DFT results

clean Ru(0001) surface, reaction Hthd → C11H19O2* + H* (by C-H scission; Hthd = 2,2,6,6-tetramethyl-3,5-heptanedione (enol)), in-plane cell area 1.57 nm², pressure of the gas 10 Pa by transition-state theory on rev-vdW-DF2//r2SCAN+rVV10 (remark: this method missed its lab check on sticking probabilities; assumes that the H is carried off) => common logarithm of the net per-site reaction rate in s⁻¹ at 150 °C, competition from other reactions ignored 4.3, common logarithm of the net per-site reaction rate in s⁻¹ at 250 °C, competition from other reactions ignored 4.2, common logarithm of the net per-site reaction rate in s⁻¹ at 350 °C, competition from other reactions ignored 4.2, common logarithm of the net per-site reaction rate in s⁻¹ at 450 °C, competition from other reactions ignored 4.2
a-Ta2O5 slab with 4.7 surface OH per nm², reaction C2H3O2* + H2O → AcOH + OH* at a full inhibitor layer of acetic acid (bound by AcOH + OH* → C2H3O2* + H2O; 3.9 per nm²), in-plane cell area 1.27 nm², pressure of the gas 10 Pa by transition-state theory on ωB97M-V//r2SCAN+rVV10 (remark: r2SCAN+rVV10 missed its lab check on layers' densities and losses; includes a rearrangement of the surface; one patch of a glass that a learned potential made; the loss may only thin the layer; the reference surface relaxed to a lower form; the slab has a lower form) => common logarithm of the net per-site reaction rate in s⁻¹ at 150 °C, competition from other reactions ignored -2.3, common logarithm of the net per-site reaction rate in s⁻¹ at 250 °C, competition from other reactions ignored -0.9, common logarithm of the net per-site reaction rate in s⁻¹ at 350 °C, competition from other reactions ignored 0.0, common logarithm of the net per-site reaction rate in s⁻¹ at 450 °C, competition from other reactions ignored 0.7
a-Al2O3 slab with 7.2 surface OH per nm², reaction [CH3O3S]* + Mo(CO)6 → [CH3O3S]Mo(CO)5* + CO at a full inhibitor layer of methanesulfonic acid (bound by MeSO3H + OH* → CH3SO3* + H2O; 3.6 per nm²), less one molecule per cell,, in-plane cell area 1.11 nm², pressure of the gas 10 Pa by transition-state theory on ωB97M-V//r2SCAN+rVV10 (remark: not checked against measurements; one patch of a glass that a learned potential made; the slab has a lower form; with estimated vibrations) => common logarithm of the net per-site reaction rate in s⁻¹ at 150 °C, competition from other reactions ignored -8.2, common logarithm of the net per-site reaction rate in s⁻¹ at 250 °C, competition from other reactions ignored -6.5, common logarithm of the net per-site reaction rate in s⁻¹ at 350 °C, competition from other reactions ignored -5.4
clean Mo(110) surface, reaction MoCl5 → MoCl4* + Cl* at a full inhibitor layer of hexanethiol (bound by HexSH → C6H13* + S* + ½ H2; 2.6 per nm²), in-plane cell area 1.54 nm², pressure of the gas 10 Pa by transition-state theory on rev-vdW-DF2//r2SCAN+rVV10 (remark: not checked against measurements; an upper limit; its electronic state is in doubt; other bonds change too; the adsorbed precursor is ionized, so this holds only at about one per cell; the inhibitors move aside, over an unknown barrier; with estimated vibrations) => common logarithm of the net per-site reaction rate in s⁻¹ at 250 °C, competition from other reactions ignored 4.1, common logarithm of the net per-site reaction rate in s⁻¹ at 400 °C, competition from other reactions ignored 4.1, common logarithm of the net per-site reaction rate in s⁻¹ at 550 °C, competition from other reactions ignored 2.2
NH2/NH-terminated amorphous Si3N4 (4.3 NH2/nm², 4.3 NH/nm²), reaction N-H* + Ge2H6 → N-GeH3* + GeH4, in-plane cell area 1.16 nm², pressure of the gas 10 Pa by transition-state theory on HSE06-D3(BJ)//r2SCAN+rVV10 (remark: r2SCAN+rVV10 missed its lab check on sticking probabilities; its edge-sharing tetrahedra may be unusually reactive; one patch of a glass that a learned potential made; the slab has a lower form) => common logarithm of the net per-site reaction rate in s⁻¹ at 150 °C, competition from other reactions ignored -9.7, common logarithm of the net per-site reaction rate in s⁻¹ at 250 °C, competition from other reactions ignored -7.8, common logarithm of the net per-site reaction rate in s⁻¹ at 350 °C, competition from other reactions ignored -6.5, common logarithm of the net per-site reaction rate in s⁻¹ at 450 °C, competition from other reactions ignored -5.5
bare W(110), reaction MoCp2H2 → C10H11Mo* + H* (by C-H scission; MoCp2H2 = bis(cyclopentadienyl)dihydridomolybdenum) at a full inhibitor layer of butanethiol (bound by BuSH → C4H9* + S* + ½ H2; 2.7 per nm²), 1.48 nm² cell, gas at 10 Pa by transition-state theory on optB88-vdW//r2SCAN+rVV10 (remark: not checked against measurements; from a constrained structure, not a true saddle; the inhibitors move aside, over an unknown barrier; the top may be a constrained point on the way into the layer; with estimated vibrations) => common logarithm of the net per-site reaction rate in s⁻¹ at 150 °C, competition from other reactions ignored -3.3, common logarithm of the net per-site reaction rate in s⁻¹ at 250 °C, competition from other reactions ignored -2.9, common logarithm of the net per-site reaction rate in s⁻¹ at 350 °C, competition from other reactions ignored -2.5
a-SiO2 slab with 4.1 surface OH per nm², reaction [CH3O3S]* + HfCp(NMe2)3 → NMe2* + [CH3O3S]Hf(C5H5)(NMe2)2 (HfCp(NMe2)3 = (cyclopentadienyl)tris(dimethylamido)hafnium) at a full inhibitor layer of methanesulfonic acid (bound by MeSO3H + OH* → CH3SO3* + H2O; 3.4 per nm²), in-plane cell area 1.45 nm², pressure of the gas 10 Pa by transition-state theory on ωB97M-V//r2SCAN+rVV10 (remark: not checked against measurements; an unconfirmed saddle; one patch of a glass that a learned potential made; the slab has a lower form; with estimated vibrations) => common logarithm of the net per-site reaction rate in s⁻¹ at 150 °C, competition from other reactions ignored -10.9, common logarithm of the net per-site reaction rate in s⁻¹ at 250 °C, competition from other reactions ignored -9.8, common logarithm of the net per-site reaction rate in s⁻¹ at 350 °C, competition from other reactions ignored -9.0
bare TiN(100), reaction Ru(tmm)(CO)3 → Ru(tmm)(CO)2* + CO* (Ru(tmm)(CO)3 = tricarbonyl(trimethylenemethane)ruthenium) at a full inhibitor layer of benzotriazole (bound by benzotriazole → C6H4N3* + ½ H2; 5.0 per nm²), less one molecule per cell,, 1.78 nm² cell, gas at 10 Pa by transition-state theory on optB88-vdW//r2SCAN+rVV10 (remark: not checked against measurements; a higher saddle may lie on the way; from a constrained structure, not a true saddle; the product can fall back, so it assumes a further step that takes 1 s; with estimated vibrations) => common logarithm of the net per-site reaction rate in s⁻¹ at 150 °C, competition from other reactions ignored -33.3, common logarithm of the net per-site reaction rate in s⁻¹ at 250 °C, competition from other reactions ignored -27.8, common logarithm of the net per-site reaction rate in s⁻¹ at 350 °C, competition from other reactions ignored -25.4
4H-SiC(0001), with one H on each top Si atom, reaction Si-H* + MoO2Cl2 → Si-(MoO2Cl2·H)*, 0.98 nm² cell, gas at 10 Pa by transition-state theory on optB88-vdW//r2SCAN+rVV10 (remark: r2SCAN+rVV10 missed its lab check on sticking probabilities; on the hexagonally stacked one of this polytype's two terraces; the product can fall back, so it assumes a further step that takes 1 s) => common logarithm of the net per-site reaction rate in s⁻¹ at 150 °C, competition from other reactions ignored -10.6, common logarithm of the net per-site reaction rate in s⁻¹ at 250 °C, competition from other reactions ignored -8.7, common logarithm of the net per-site reaction rate in s⁻¹ at 350 °C, competition from other reactions ignored -8.1, common logarithm of the net per-site reaction rate in s⁻¹ at 450 °C, competition from other reactions ignored -8.7
a-Si2N2O with NH2, OH and NH surface densities of 1.7, 3.4 and 3.4 nm⁻², reaction O-H* + HfCl4 → O-HfCl3* + HCl at a full inhibitor layer of (dimethylamino)trimethylsilane (bound by SiMe3(NMe2) + H* → SiC3H9* + C2H7N; 2.5 per nm²), less one molecule per cell,, in-plane cell area 1.18 nm², pressure of the gas 10 Pa by transition-state theory on r2SCAN+rVV10 (remark: not checked against measurements; its edge-sharing tetrahedra may be unusually reactive; no saddle was found; one patch of a glass that a learned potential made; the products lie above the transition state; the slab has a lower form; with estimated vibrations) => common logarithm of the net per-site reaction rate in s⁻¹ at 150 °C, competition from other reactions ignored 3.8, common logarithm of the net per-site reaction rate in s⁻¹ at 250 °C, competition from other reactions ignored 3.1, common logarithm of the net per-site reaction rate in s⁻¹ at 350 °C, competition from other reactions ignored 2.5
clean Cu(111) surface, reaction [C6H5S]* + Ru(EtCp)2 → EtCp* + [C6H5S]Ru(EtCp) (Ru(EtCp)2 = bis(ethylcyclopentadienyl)ruthenium) at a full inhibitor layer of benzenethiol (bound by PhSH → C6H5S* + ½ H2; 5.4 per nm²), less one molecule per cell,, in-plane cell area 1.48 nm², pressure of the gas 10 Pa by transition-state theory on optB88-vdW//r2SCAN+rVV10 (remark: not checked against measurements; a higher saddle may lie on the way; an inhibitor lifts off the surface, over an unknown barrier; from a constrained structure, not a true saddle; the separated products may be too high; with estimated vibrations) => common logarithm of the net per-site reaction rate in s⁻¹ at 150 °C, competition from other reactions ignored -29.0, common logarithm of the net per-site reaction rate in s⁻¹ at 250 °C, competition from other reactions ignored -23.6, common logarithm of the net per-site reaction rate in s⁻¹ at 350 °C, competition from other reactions ignored -19.9
amorphous WO3 with 4.1 OH per nm² (a model of tungsten's native oxide), reaction Ru(tmm)(CO)3 → Ru(tmm)(CO)2* + CO (Ru(tmm)(CO)3 = tricarbonyl(trimethylenemethane)ruthenium) at a full inhibitor layer of butylphosphonic acid (bound by BuPO3H2 + OH* → PC4H10O3* + H2O; 1.4 per nm²), 1.46 nm² cell, gas at 10 Pa by transition-state theory on HSE06-D3(BJ)//r2SCAN+rVV10 (remark: not checked against measurements; an unconfirmed saddle; one patch of a glass that a learned potential made; with estimated vibrations) => common logarithm of the net per-site reaction rate in s⁻¹ at 150 °C, competition from other reactions ignored -12.6, common logarithm of the net per-site reaction rate in s⁻¹ at 250 °C, competition from other reactions ignored -10.3, common logarithm of the net per-site reaction rate in s⁻¹ at 350 °C, competition from other reactions ignored -8.8
Cu2O(100) slab with 5.6 bridge-bonded OH per nm² (native Cu oxide model), reaction Ru(tmm)(CO)3 → Ru(tmm)(CO)2* + CO (Ru(tmm)(CO)3 = tricarbonyl(trimethylenemethane)ruthenium) at a full inhibitor layer of butylphosphonic acid (bound by BuPO3H2 + OH* → PC4H10O3* + H2O; 5.6 per nm²), less one molecule per cell,, in-plane cell area 1.43 nm², pressure of the gas 10 Pa by transition-state theory on rev-vdW-DF2//r2SCAN+rVV10 (remark: not checked against measurements; a structure isn't fully relaxed; a surface atom is drawn up, over an unknown barrier; from a constrained structure, not a true saddle; the final products' energy is unknown; the reference layer relaxed to a lower form; with estimated vibrations) => common logarithm of the net per-site reaction rate in s⁻¹ at 150 °C, competition from other reactions ignored -44.7, common logarithm of the net per-site reaction rate in s⁻¹ at 250 °C, competition from other reactions ignored -36.4, common logarithm of the net per-site reaction rate in s⁻¹ at 350 °C, competition from other reactions ignored -30.8
a-HfO2 slab with 6.7 surface OH per nm², reaction O-H* + Hf(NMe2)4 → O-Hf(NMe2)3* + HNMe2 (Hf(NMe2)4 = tetrakis(dimethylamido)hafnium) at a full inhibitor layer of pivalic acid (bound by tBuCOOH + OH* → C5H9O2* + H2O; 3.3 per nm²), in-plane cell area 1.19 nm², pressure of the gas 10 Pa by transition-state theory on HSE06-D3(BJ)//r2SCAN+rVV10 (remark: not checked against measurements; a surface atom is drawn up, over an unknown barrier; an unconfirmed saddle; one patch of a glass that a learned potential made; with estimated vibrations) => common logarithm of the net per-site reaction rate in s⁻¹ at 150 °C, competition from other reactions ignored -28.9, common logarithm of the net per-site reaction rate in s⁻¹ at 250 °C, competition from other reactions ignored -24.5, common logarithm of the net per-site reaction rate in s⁻¹ at 350 °C, competition from other reactions ignored -21.4
amorphous MoO3 with 4.1 OH per nm² (a model of molybdenum's native oxide), carrying the product of Mo(CO)6 → Mo(CO)5* + CO, reaction Mo(CO)5* + H2 → Mo(CO)4(H2)* + CO, in-plane cell area 1.46 nm², pressure of the gas 10 Pa by transition-state theory on rev-vdW-DF2//r2SCAN+rVV10 (remark: not checked against measurements; from a constrained structure, not a true saddle; its electronic state is in doubt; one patch of a glass that a learned potential made; the precursor's own reaction is doubtful; with estimated vibrations) => common logarithm of the net per-site reaction rate in s⁻¹ at 150 °C, competition from other reactions ignored -12.9, common logarithm of the net per-site reaction rate in s⁻¹ at 250 °C, competition from other reactions ignored -9.7, common logarithm of the net per-site reaction rate in s⁻¹ at 350 °C, competition from other reactions ignored -7.5, common logarithm of the net per-site reaction rate in s⁻¹ at 450 °C, competition from other reactions ignored -5.9